Calculated properties

## InBi2Te3 in R-3m, #166
r²SCAN+rVV10 results
D_calc: 7.17 g cm⁻³
E_hull (compound itself excluded from the hull): 10 meV/atom
cohesive energy: 2.83 eV atom⁻¹
density of states at the Fermi level: 0.03 per eV per atom